{"formula": "LaRu2P2", "sg": "I4/mmm, No. 139", "xc": "GGA-PBE", "density of states within about 0.2 eV of the Fermi level [states/eV per atom]": 0.521}
{"formula": "θ-TaN", "sg": "P-6m2", "case": "+2.25% uniaxial strain along [1-100]", "xc": "GGA-PBEsol", "lowest optical phonon at the zone centre (negative if imaginary) [cm⁻¹]": 508.6}
{"formula": "L12 Ni3Ge", "sg": "Pm-3m", "xc": "LDA", "remark": "doubtful: the average over energy may be far from the value at the Fermi level itself, and can even change the other way", "density of states within about 0.2 eV of the Fermi level [states/eV per atom]": 0.558}
{"formula": "c-BP", "case": "(111) plane strained biaxially by -3%", "xc": "GGA-PBEsol", "hole mass (harmonic mean over directions) [m_e]": 0.283, "energy relative to the unstrained cell [meV/atom]": 32.74, "mean in-plane stress, positive in tension [GPa]": -15.43}
{"formula": "L12 Pt3In", "sg": "Pm-3m, No. 221", "xc": "r²SCAN", "density of states within about 0.2 eV of the Fermi level [states/eV per atom]": 0.711, "mean Fermi velocity [10⁵ m/s]": 4.199, "Drude plasma energy (mean over directions) [eV]": 5.018, "resistivity times mean free path, ρλ (mean over directions) [10⁻¹⁶ Ω m²]": 9.627}
{"formula": "MoWN2", "sg": "P-6m2, No. 187", "xc": "GGA-PBE", "density of states within about 0.2 eV of the Fermi level [states/eV per atom]": 0.546, "mean Fermi velocity [10⁵ m/s]": 6.067}
{"formula": "rhombohedral Sb", "sg": "R-3m", "case": "-1% uniaxial strain along [1-100]", "xc": "MACE-MPA-0 (machine-learned potential)", "remark": "doubtful: it relaxed to a cell whose proportions differ from the given one's by over 8%", "energy relative to the unstrained cell [meV/atom]": 0.437, "uniaxial stress, positive in tension [GPa]": -0.432}
{"formula": "layered LiCoO2", "sg": "R-3m, No. 166", "case": "(0001) plane strained biaxially by -1.5%", "xc": "PET-OMAD-S (machine-learned potential)", "energy relative to the unstrained cell [meV/atom]": 5.202, "mean in-plane stress, positive in tension [GPa]": -7.214}